First-principles data

formula	case	theory	remark	result
vacant O site near the boundary between HfO₂ and GaN(0001)	0.8 Å into the amorphous HfO2 from interface 1, the Ga face, (0001), of GaN against HfO2, at a site bonded to 1 Ga + 2 Hf, Fermi level at the VBM of GaN, against O2 molecules	HSE06	one site in one model; includes a wider rearrangement of the stack; not converged with the cell's size; a lower structure may be missing; not checked against measurements	E_form(q = +2) 0.81 eV
O-site Cl dopant in amorphous InGaZnO (In/Ga/Zn = 3/1/1)	average over sites, Fermi energy at the conduction band bottom, with respect to ½Cl₂ and ½O₂	HSE06 (relaxed in HSE06)	a learned potential made the glass; not checked against measurements; some sites trap no further electrons	E_form, charge state +1 1.32 eV
CCC adsorbed on Al/Cu-terminated θ-CuAl2(101)	-	RPBE//rev-vdW-DF2	the same calculation in rev-vdW-DF2 missed its lab check; the surface itself rearranges	E_f (vs. CH₄(g), H₂(g)) 6.69 eV
Ir(cyclo[CH2CH2CHCHCH2CHCHCH])(EtCp) adsorbed on Ir(100)	-	RPBE//rev-vdW-DF2	the same calculation in rev-vdW-DF2 missed its lab check; an adsorbate's ring lies on the surface, and has nearly left its metal	formation energy w.r.t. Ir(s) + CH₄(g) + H₂(g) 16.78 eV
Cu interstitial defect near the interface between SiO₂ and the underlying Si₃N₄	0.5 Å into the amorphous SiO2 from interface 2, bonded to 2 N + 2 O at charge +2, bonded to 1 N + 1 O + 2 Si at charge -1, Fermi level at the VBM of amorphous Si3N4, against fcc Cu	HSE06	one site in one model; its depth differs with its charge; a hybrid's energy for a metal is a doubtful reference; not checked against measurements	E_form(q = +1) -0.11 eV
atomic H adsorbed on Si-terminated tetragonal MoSi2(112) precovered with 5.6 I per nm²	1.24 nm² cell	optB88-vdW//rev-vdW-DF2	the same calculation in rev-vdW-DF2 missed its lab check on clean surfaces; the surface itself rearranges; the search may have missed a lower arrangement of the layer	ΔE_f (vs. H₂(g)) -0.16 eV; adsorption energy penalty vs. the clean surface (positive = weaker binding) 0.38 eV
V_As near the In₀.₅Al₀.₅As/In₀.₅Ga₀.₅As(001) interface, with the In₀.₅Al₀.₅As pseudomorphic	5.1 Å into the In0.5Al0.5As from interface 1, at a site bonded to 2 Al + 2 In, Fermi level at the VBM of In0.5Ga0.5As, against grey As	HSE06	one site in one model; includes a wider rearrangement of the stack; not checked against measurements	E_form(q = -2) 5.39 eV
interstitial F in amorphous In-Zn oxide (In:Zn = 5:1)	mean over 5 sites with 3 In around the defect's anion, Fermi level at the conduction band minimum, against ½F2	HSE06	a learned potential made the glass; not checked against measurements	E_form, charge state -1 -2.87 eV
O at an interstitial site in amorphous In-Ga-Zn oxide (In:Ga:Zn = 1:3:6 at. ratio)	at a site where it rests at charge 0 as a peroxide ion, with O bonded to Ga at 1.92 Å, Zn at 2.02 Å, and O bonded to Zn at 2.05 Å, Zn at 2.06 Å, In at 2.65 Å, Fermi level at the conduction band minimum, against ½O2	HSE06 (relaxed in HSE06)	a learned potential made the glass; not checked against measurements, and a related check on crystals missed; one site in one model	E_form, charge state -1 0.21 eV
O interstitial in amorphous Ga-Zn-O (Ga:Zn = 2:1)	at a site where it rests at charge 0 as a peroxide ion, with O bonded to Ga at 1.95 Å, Zn at 2.03 Å, Ga at 2.03 Å, and O bonded to Ga at 1.99 Å, Zn at 2.22 Å, Fermi level at the conduction band minimum, against ½O2	DD-PBE0	a learned potential made the glass; not checked against measurements, and a related check on crystals missed; one site in one model; includes a lasting rearrangement of the glass	E_form, charge state -2 -3.29 eV
H2O/2OH defect from one additional water molecule in amorphous In-Ga-Zn-O (cation composition 1:2:1)	at a site beside a void where it rests at charge 0 as two hydroxyls, with O bonded to Ga at 1.96 Å, Ga at 1.98 Å, and O bonded to In at 2.22 Å, In at 2.27 Å, In at 2.28 Å, Fermi level at the conduction band minimum, against water vapour	HSE06 (relaxed in HSE06)	a learned potential made the glass; not checked against measurements, and a related check on crystals missed; without dispersion; one site in one model	E_form, charge state 0 -1.47 eV
atomic N adsorbed on Mo(110) precovered with 1.7 C6H6 per nm²	1.75 nm² cell	optB88-vdW//rev-vdW-DF2	the same calculation in rev-vdW-DF2 missed its lab check on clean surfaces	E_f (vs. NH₃(g), H₂(g)) -1.09 eV
Al(CH₃)₂Cl₂ on the mixed aluminum/ruthenium-terminated RuAl (110) surface	-	optB88-vdW//rev-vdW-DF2	the same calculation in rev-vdW-DF2 missed its lab check; a bond is so stretched that an adsorbate may be little more than its pieces; some starts fell apart, so it may be short-lived	energy of formation from Al(s), CH₄(g), HCl(g) and H₂(g) -3.05 eV
SiH₃ adsorbate on Si-terminated NbSi₂(101̄2) bearing 16.9 Nb atoms nm⁻²	1.53 nm² surface supercell	r²SCAN+rVV10//rev-vdW-DF2	the same calculation in rev-vdW-DF2 missed its lab check on clean surfaces; the surface itself rearranges; the layer rearranges into a lower form than its reference; an adsorbed state may be short-lived; the layer is metastable	E_f (vs. SiH₄(g), H₂(g)) -2.45 eV; adsorption energy penalty vs. the clean surface (positive = weaker binding) -1.48 eV
CHCHCCHC adsorbed on Al/Cu-terminated η2-CuAl (001) (b < c < a axis convention)	-	r²SCAN+rVV10//rev-vdW-DF2	the same calculation in rev-vdW-DF2 missed its lab check	E_f (vs. CH₄(g), H₂(g)) 7.77 eV
vacant In site near the boundary between Al₂O₃ and In₀.₅Ga₀.₅As(110)	7.0 Å into the In0.5Ga0.5As from interface 2, the lower (110) face of In0.5Ga0.5As against Al2O3, at a site bonded to 4 As, Fermi level at the VBM of In0.5Ga0.5As, against tetragonal In	HSE06	one site in one model; a hybrid's energy for a metal is a doubtful reference; not checked against measurements	E_form(q = 0) 3.61 eV; E_form(q = -1) 3.89 eV; E_form(q = -2) 4.30 eV; E_form(q = -3) 4.85 eV
Ni(dmap) adsorbed on Al/Ni-terminated NiAl(110) precovered with 5.3 Al(CH3) per nm²	0.94 nm² cell, dmap: 1-dimethylamino-2-propoxide	optB88-vdW//rev-vdW-DF2	the same calculation in rev-vdW-DF2 missed its lab check on clean surfaces	E_form (ref. Ni(s), CH₄(g), H₂O(g), NH₃(g), H₂(g)) 3.70 eV; adsorption energy penalty vs. the clean surface (positive = weaker binding) 0.50 eV
O interstitial in amorphous In-Ga-O (In:Ga = 3:1)	site hosting a peroxo group at defect charge 0, one O neighboring Ga at 2.07 Å and In at 2.25 and 2.61 Å, its partner In at 2.05 and 2.19 Å, Fermi level at the bottom of the conduction band, with respect to 1/2 O₂	HISS	a learned potential made the glass; not checked against measurements, and a related check on crystals missed; one site in one model; includes a lasting rearrangement of the glass	E_form, charge state -2 -1.07 eV
an O vacancy near the interface of Al2SiO5 on GaN(0001)	3.0 Å into the amorphous Al2SiO5 from interface 1, the Ga face, (0001), of GaN against Al2SiO5, at a site bonded to 1 Al + 1 Si, Fermi level at the VBM of GaN, against O2 molecules	HSE06	one site in one model; not checked against measurements	E_form(q = +1) 4.11 eV; E_form(q = 0) 5.58 eV
Co(PF₃) on the mixed cobalt/silicon-terminated CoSi₂ (110) surface	-	RPBE//rev-vdW-DF2	the same calculation in rev-vdW-DF2 missed its lab check	energy of formation from Co(s), HF(g), PH₃(g) and H₂(g) -2.95 eV
C vacancy near the interface of nitrided SiO₂ on the polar faces of 4H-SiC	3.2 Å into the 4H-SiC from interface 2, the C face, (000-1), of 4H-SiC against nitrided SiO2, at a site bonded to 4 Si, Fermi level at the VBM of 4H-SiC, against graphite	HISS	one site in one model; not converged with the cell's size; not checked against measurements	E_form(q = +2) 0.79 eV
O at an interstitial site in amorphous In-Ga-Zn oxide (In:Ga:Zn = 2:1:1 at. ratio)	site hosting a peroxo group at defect charge 0, one O neighboring Ga at 2.01 Å and In at 2.18 Å, its partner three In at 2.20, 2.21 and 2.60 Å, Fermi level at the bottom of the conduction band, with respect to 1/2 O₂	DD-PBE0	a learned potential made the glass; not checked against measurements, and a related check on crystals missed; one site in one model; includes a lasting rearrangement of the glass	E_form, charge state -2 -1.46 eV
near-interface O vacancy at SiO₂ on fully relaxed Si₀.₂₅Ge₀.₇₅(001)	within amorphous SiO₂ at 0.5 Å from interface 2, bonded neighbors of site: 2 Si, E_F − E_V(Si₀.₂₅Ge₀.₇₅) = 0, vs. molecular O₂	HSE06	one site in one model; not checked against measurements	E_form(q = 0) 4.91 eV
SiH₃SiH₂ on Rh(111) with 1.3 hfac nm⁻² preadsorbed	1.57 nm² cell, hfac: hexafluoroacetylacetonate	r²SCAN+rVV10//rev-vdW-DF2	the same calculation in rev-vdW-DF2 missed its lab check on clean surfaces; the slab's lower magnetic state isn't used	E_f (vs. SiH₄(g), H₂(g)) -2.97 eV
interstitial Na near the interface of HfO2/SiO2 on Si(001) (model 2)	2.8 Å into the amorphous SiO2 from interface 3, the second interface of SiO2 with HfO2, bonded to 2 O at charge +1, Fermi level at the VBM of Si, against bcc Na	HSE06	one site in one model; a hybrid's energy for a metal is a doubtful reference; not checked against measurements	E_form(q = +1) -2.22 eV
Ga on Hf's site near the interface of amorphous HfO2 on amorphous InGaZn4O7	1.2 Å into the amorphous HfO2 from interface 2, at a site bonded to 6 O, Fermi level at the VBM of amorphous InGaZn4O7, against α-Ga and hcp Hf	HISS	one site in one model; not converged with the cell's size; a hybrid's energy for a metal is a doubtful reference; not checked against measurements	E_form(q = -1) 8.48 eV
Co(NO) adsorbed on (110)-oriented, Al/Co-terminated CoAl after prior adsorption of 11.0 O atoms per nm²	0.91 nm² surface supercell	optB88-vdW//rev-vdW-DF2	the same calculation in rev-vdW-DF2 missed its lab check on clean surfaces	energy of formation from Co(s), NH₃(g), H₂O(g) and H₂(g) 2.55 eV
HCO on Ru(0001) with 1.3 dmpd nm⁻² preadsorbed	1.59 nm² cell, dmpd: 2,4-dimethylpentadienyl	RPBE//rev-vdW-DF2	the same calculation in rev-vdW-DF2 missed its lab check on clean surfaces; an adsorbed state may be short-lived	formation energy relative to CH₄(g), H₂O(g) and H₂(g) 1.75 eV
Ru(dmbd) adsorbed on Ru/Si-terminated CsCl-type RuSi(110) precovered with 14.4 Si per nm²	0.97 nm² cell, dmbd: 2,3-dimethylbutadiene	r²SCAN+rVV10//rev-vdW-DF2	the same calculation in rev-vdW-DF2 missed its lab check on clean surfaces	formation energy w.r.t. Ru(s) + CH₄(g) + H₂(g) 4.28 eV; adsorption energy penalty vs. the clean surface (positive = weaker binding) -1.20 eV
Ti(CH₃) on the mixed silicon/titanium-terminated Ti₅Si₃ (0001) surface	-	optB88-vdW//rev-vdW-DF2	the same calculation in rev-vdW-DF2 missed its lab check; the program warned about an electronic state	formation energy w.r.t. Ti(s) + CH₄(g) + H₂(g) -0.17 eV
O_i near the a-ZrO₂/a-Al₂O₃ interface	on the a-Al₂O₃ side, 5.1 Å from interface 2, bonds: 2 O at charge +2, 3 Al at charge -2, Fermi level at the valence band maximum of a-ZrO₂, chemical potential from O₂ molecules	HISS	one site in one model; the defect moves or rebonds away from this site; not converged with the cell's size; not checked against measurements	E_form(q = -2) 5.93 eV
Al(CH₃) adsorbed at 11.0 C nm⁻² precoverage on the Al-terminated γ-TiAl(110) surface	1.37 nm² surface supercell	optB88-vdW//rev-vdW-DF2	the same calculation in rev-vdW-DF2 missed its lab check on clean surfaces; the surface itself rearranges; the layer rearranges into a lower form than its reference; may include a further rebuilding of the surface	formation energy w.r.t. Al(s) + CH₄(g) + H₂(g) -0.95 eV; adsorption energy penalty vs. the clean surface (positive = weaker binding) -0.60 eV